Calculated properties

[r²SCAN] YSi₂ (yttrium disilicide) [I4/mmm]: average DOS within approximately ±0.2 eV of the Fermi level = 0.317 states/eV per atom, average band velocity magnitude at EF = 8.467 10⁵ m/s
[r²SCAN] AgSbO₂ [Pnma]: average volume per atom = 16.9 Å^3/atom
[MACE-MPA-0 (machine-learned potential)] RbB₃S₅ [P1]: compression modulus = 23 GPa
[LDA] TaAl3 [Pm-3m]: average DOS within approximately ±0.2 eV of the Fermi level = 0.553 states/eV per atom, average band velocity magnitude at EF = 5.654 10⁵ m/s
[HLE17] CaMgGe [F-43m]: calculated lowest direct bandgap = 1.553 eV
[SCAN] Fr₂MgZnI₆ [P3̄m1]: formation energy from the elements = -1.37 eV/atom
[r²SCAN] Co₂HfGa [P4/mmm], -3% (001) biaxial strain: average DOS within approximately ±0.2 eV of the Fermi level = 0.459 states/eV per atom, average band velocity magnitude at EF = 3.995 10⁵ m/s, ΔE vs. the undeformed cell = 20.00 meV atom⁻¹, average of the two in-plane principal stresses (tension taken as positive) = -8.844 GPa
[PBEsol] Ca₃P₂O₈ [C2/m] (remark: doubtful: it relaxed to a cell whose proportions differ from the given one's by over 8%): low-frequency dielectric constant = 34.3; vs lab value: Ca3P2O8 (α, P21/c): static permittivity 9.4 (ceramic, microwave frequency, sintered 1500 C for 8 h)
[rev-vdW-DF2] Ta₂MoN₃ [R32], uniaxial [0001] strain of +1%: average DOS within approximately ±0.2 eV of the Fermi level = 0.401 states/eV per atom, ΔE vs. the undeformed cell = 2.152 meV atom⁻¹, stress along the uniaxial loading direction (positive for tension) = 6.694 GPa
[MACE-MPA-0+D3(BJ) (machine-learned potential)] BaPbTi₂O₆ [P4mm]: formation energy from the elements = -2.91 eV/atom
[PET-MAD-S 1.6 (machine-learned potential)] CaHg₂Zn₂Te₅ [R3m] (remark: without LO-TO splitting): ω_max(Γ) = 232 1/cm
[r2SCAN+SOC] Zn₄SSe₂Te [R3m]: average volume per atom = 23.3 Å^3/atom
[PBEsol] InAl₃P₂Sb₂ [Cm], (001) plane strained biaxially by +2%, remaining dimensions unchanged: calculated lowest direct bandgap = 0.889 eV
[PBEsol+SOC] NbW₂Au₃ [P4/mmm], cell parameters taken from NbW₂Ir₃: average DOS within approximately ±0.2 eV of the Fermi level = 0.933 states/eV per atom
[HSE06] CrVO4-type indium(III) phosphate [Cmcm]: formation energy from the elements = -2.13 eV/atom
[PBEsol] Cd₃Pt₄Li [I4/mmm], cell parameters taken from Cd₃Pt₄In: average DOS within approximately ±0.2 eV of the Fermi level = 0.313 states/eV per atom